We ran DD-PBE0 on HSE06 geometries on the nitrogen-titanium pair (N$_{i}$–Ti$_{Si}$) in 4H-CSi (4H polytype, charge 0, spin 1/2, on the quasi-cubic site of Si, about Cs symmetry, nucleus: Si with 4 C at 1.85 to 1.90 Å, 4.14 Å from the atom with the most spin, mean of 2 alike) and found that its net spin on the atom (in its Voronoi cell) is 0.008 electrons.
When a palladium atom occupying a gallium lattice site (Pd$_{Ga}$) in GaP (charge 0, spin 3/2, about Td symmetry, nucleus: Ga with 4 P at 2.36 Å, 5.45 Å from the atom with the most spin, mean of 6 alike) is calculated with HSE06 (remark: the ground state is unsure), the net spin on the atom (in its Voronoi cell) is 0.000 electrons.
When the silicon-niobium pair (Si$_{Zr}$–Nb$_{Zr}$) in baddeleyite (O$_{2}$Zr) (charge 0, spin 1/2, about C1 symmetry, nucleus: Nb with 7 O at 2.00 to 2.51 Å, part of the defect and with the most spin) is calculated with PBEsol on HSE06 geometries, the net spin on the atom (in its Voronoi cell) is 0.631 electrons.
We ran DD-PBE0 on HSE06 geometries on a molybdenum atom occupying an aluminum lattice site (Mo$_{Al}$) in AlN (charge +1, spin 1, about C3v symmetry, nucleus: Mo with 4 N at 1.96 to 2.06 Å, part of the defect and with the most spin) and found that its net spin on the atom (in its Voronoi cell) is 1.560 electrons.
We ran HSE06 on Pt on Si's site next to S on Si's site in diamond cubic Si [Fd-3m] (charge 0, spin 1, about C3v symmetry, nucleus: Si with 4 Si at 2.36 Å, 3.8 Å from the atom with the most spin, mean of 6 alike) (remark: the ground state is unsure; sensitive to the k-mesh) and found that its net spin on the atom (in its Voronoi cell) is 0.048 electrons, its net s spin on the atom (in its PAW sphere) is 0.005 electrons, its net p spin on the atom (in its PAW sphere) is 0.009 electrons and its net d spin on the atom (in its PAW sphere) is 0.004 electrons.
When the sulfur-niobium pair (S$_{O}$–Nb$_{Hf}$) in monoclinic HfO$_{2}$ (charge 0, spin 1/2, on the O site with 3 Hf at a mean 2.08 Å, about C1 symmetry, nucleus: Hf with 7 O at 2.04 to 2.23 Å, 3.49 Å from the atom with the most spin) is calculated with HSE06, the net spin on the atom (in its Voronoi cell) is 0.003 electrons and the net d spin on the atom (in its PAW sphere) is 0.003 electrons.
We ran DD-PBE0 on HSE06 geometries on the hydrogen-zirconium pair (H$_{i}$–Zr$_{Al}$) in α-Al$_{2}$O$_{3}$ (charge -2, spin 1, about C3 symmetry, nucleus: Zr with 1 H at 1.78 Å and 6 O at 2.15 to 2.26 Å, part of the defect and with the most spin) and found that its net spin on the atom (in its Voronoi cell) is 1.222 electrons.
We ran PBEsol on HSE06 geometries on a chromium atom occupying a silicon lattice site (Cr$_{Si}$) in zinc-blende GeSi (an ordered alloy, charge -1, spin 3/2, about C3v symmetry, nucleus: Ge with 3 Si at 2.36 to 2.37 Å and 1 Cr at 2.45 Å, 2.45 Å from the atom with the most spin) (remark: may be spin-contaminated) and found that its net spin on the atom (in its Voronoi cell) is -0.019 electrons.